GGA-PBEsol run on Si(111) slab with a single H atom adsorbed on every top-layer atom, band of the bend of SiH bonded to three Si (10 modes per cell) at the reacting site before the step Si-H* + SiMe3(NMe2) → Si-SiMe3* + HNMe2, lateral cell size 1.2 nm² (remark: not checked against measurements; rough, from few k-points) finished: in-plane infrared intensity Ix + Iy per cell = 3100 km/mol
GGA-PBEsol run on a-SiO2 terminated by OH at an areal density of 4.1 nm⁻², band of the torsion of OH bonded to Si (the lower in wavenumber of 2 such; 2 modes per cell) at the reacting site after the step O-SiHCl2* + H2O → O-SiHCl(OH)* + HCl (earlier: SiHCl3 binds at O-H and loses Cl as HCl), lateral cell size 1.5 nm² (remark: not checked against measurements; one small patch, and a learned potential made the glass; the product may have lower forms; less sure, as it couples to atoms that were held) finished: IR intensity per cell from the dynamic dipole normal to the surface = 81 km/mol
GGA-PBEsol run on otherwise H-covered 4H-SiC(000-1) with bilayer steps, band of the umbrella of SiH3 bonded to Si (one mode per cell) at the reacting site after the step SiH4(g) → SiH3* + H* (at an atom of a step's edge and the lower terrace's nearest (bare Si and bare C); with very narrow terraces), 2.6 nm² cell (remark: not checked against measurements; the product may have lower forms; rough, from few k-points) finished: in-plane infrared intensity Ix + Iy per cell = 150 km/mol
GGA-PBEsol run on adsorbate-free (0001) surface of the α polymorph of Al2O3, band of the C-H stretch of CH3 bonded to Si (one mode per cell) at the reacting site after the step SiMe3(NMe2) → SiMe3* + NMe2*, lateral cell size 1.4 nm² (remark: not checked against measurements; the product may have lower forms; rough, from few k-points) finished: in-plane infrared intensity Ix + Iy per cell = 1.8 km/mol
rev-vdW-DF2 run on hydroxylated (-111)-oriented monoclinic HfO2 surface with 2.3 × 10¹⁴ terminal and 2.3 × 10¹⁴ bridging OH per cm², band of the symmetric C-H stretch of CH2 bonded to C and Zn (one mode per cell) at the reacting site after the step O-H* + ZnEt2 → O-ZnEt* + C2H6, lateral cell size 1.3 nm² (remark: not checked against measurements; the product may have lower forms) finished: IR intensity per cell from the dynamic dipole normal to the surface = 6.4 km/mol
GGA-PBEsol run on H/diamond(111) (one H on each outermost C), band of the rock of CH3 bonded to Si (the lower in wavenumber of 2 such; 2 modes per cell) at the reacting site after the step C-H* + SiMe3(NMe2) → C-SiMe3* + HNMe2, lateral cell size 0.9 nm² (remark: not checked against measurements; the product may have lower forms; rough, from few k-points) finished: in-plane infrared intensity Ix + Iy per cell = 120 km/mol
GGA-PBEsol run on NH2/NH-terminated β-Si3N4(0001) (6.0 NH2 nm⁻², 6.0 NH nm⁻²), band of the Si-N stretch of NH2 bonded to Si (mixed with the motion of the slab's own bonds; 3 modes per cell) at the reacting site before the step N-H* + MoCl5 → N-MoCl4* + HCl, lateral cell size 1.5 nm² (remark: not checked against measurements; rough, from few k-points) finished: in-plane infrared intensity Ix + Iy per cell = 150 km/mol
GGA-PBEsol run on otherwise hydrogen-terminated Ge(110) surface, band of the umbrella of CH3 bonded to Si (one mode per cell) at the reacting site after the step SiH3CH3(g) → SiH2CH3* + H* (at two bonded surface atoms (bare Ge and bare Ge)), lateral cell size 1.4 nm² (remark: not checked against measurements; the product may have lower forms) finished: IR intensity per cell from the dynamic dipole normal to the surface = 3.6 km/mol